With DFT-r2SCAN, we obtain for Ti4Co3IrSb4 (P-43m) a threshold energy for strong absorption (10 per micrometer) of 1.847 eV, a reflectivity R(λ = 589 nm) of 59.27 %, a refractive index at a wavelength of 193 nm of 1.672 and an optical constant k at λ = 193 nm of 2.105. With DFT-PBEsol, we obtain for chalcopyrite AgInTe2 (under 4 GPa) (remark: doubtful: the gap is so narrow that the bands may be inverted) a conduction-band effective mass of 0.03 mₑ. Calculations on SrCd6ZnAg3 (Amm2) (at 4 GPa) with DFT-r2SCAN yield an a of 4.485 Å, a length of lattice vector b of 7.793 Å, a length of lattice vector c of 13.10 Å, a density ρ of 8.348 g/cm3, a mean distance to the closest neighbouring atom of 2.765 Å and a shortest Cd–neighbor distance in the first coordination shell of 2.672 Å. With DFT (LDA), we obtain for ordered Hf0.5Zr0.5I2Cl (C2, monoclinic) (biaxially strained by +1% in the (001) plane) (remark: doubtful) a mean density of states in a window of roughly ±0.2 eV centred on EF of 0.490 states/eV per atom. Calculations on Hf2Co2Pt (P4/mbm, tetragonal) with DFT-HSE06 yield a mean density of states in a window of roughly ±0.2 eV centred on EF of 0.419 states/eV per atom, a spin polarisation in the vicinity of the Fermi level of 4.97 % and a largest single-site spin moment (m_max) of 1.478 μB. Calculations on Nb2NiAl3 (P63/mmc, hexagonal) (biaxially strained by +1.2% in the (10-10) plane) with DFT-PBEsol yield a mean density of states in a window of roughly ±0.4 eV centred on EF of 0.507 states/eV per atom, a strain energy of 4.525 meV per atom and a mean in-plane stress (negative in compression) of 4.227 GPa. With DFT-r2SCAN, we obtain for Ni5AgIn9 (P31m, trigonal) an a of 7.670 Å, a length of lattice vector c of 5.386 Å, a density ρ of 8.682 g/cm3 and a mean distance to the closest neighbouring atom of 2.648 Å. Calculations on Sc5SnTe4 (I4/m, tetragonal) with OFR2 yield a mean density of states in a window of roughly ±0.2 eV centred on EF of 0.629 states/eV per atom. Calculations on Pt5AlGe (P4/mmm, tetragonal) (fixed Pt5InGe cell) with DFT-r2SCAN yield a bulk modulus B0 of 168 GPa. Calculations on KNaPo (P4/nmm, tetragonal) with PET-MAD-S 1.6 (machine-learned potential) yield a second-order elastic constant C44 of 8.31 GPa, a polycrystalline Poisson's ratio ν (Hill average) of 0.259, a polycrystalline longitudinal elastic wave velocity vl of 2.610 km/s, a transverse sound velocity vt of the polycrystalline aggregate of 1.488 km/s and a Debye temperature from elastic wave velocities of 148.2 K. With TASK, we obtain for CrCo4Ga3 (P4/mmm) (at 12 GPa) a mean density of states in a window of roughly ±0.2 eV centred on EF of 0.491 states/eV per atom, a spin polarisation in the vicinity of the Fermi level of 55.59 % and a largest single-site spin moment (m_max) of 2.049 μB. Calculations on ordered Ba0.5Ca0.5Cu2O3 (Pmm2, orthorhombic) with PBEsol+DMFT yield a largest long-lived d-shell local moment in the paramagnetic state of 0.350 μB, a highest instantaneous on-site magnetic moment of the d electrons of 0.917 μB and a mass enhancement m*/m of 1.909. Calculations on LaAl4ScO9 (Cm, monoclinic) with BEEF-vdW (remark: doubtful) yield a conduction-band effective mass of 1.06 mₑ. Calculations on Rh5Al3 (Cmmm, orthorhombic) (biaxially strained by +0.5% in the (001) plane) with DFT-r2SCAN yield an a of 6.412 Å, a length of lattice vector b of 8.333 Å, a length of lattice vector c of 4.074 Å, a density ρ of 9.085 g/cm3, a mean distance to the closest neighbouring atom of 2.563 Å and a shortest Al–neighbor distance in the first coordination shell of 2.495 Å. Calculations on Mn2PtNi9 (P4/mmm, tetragonal) with v2-sregTM yield a calculated Eg of 0.00 eV. Calculations on Ti2SiGe (C2/m) (-1% biaxial strain in the (100) plane) with DFT-r2SCAN yield a mean density of states in a window of roughly ±0.2 eV centred on EF of 0.517 states/eV per atom.